Computed values

## intermetallic Co7Ni (Fm-3m, #225)
WC results
theoretical band-gap energy: 0.0 eV

## CoNiAgSb4 (C2/m), +1% biaxial strain in the (010) plane
PET-OMat-S (machine-learned potential) results
mean atomic volume: 21 Å^3/atom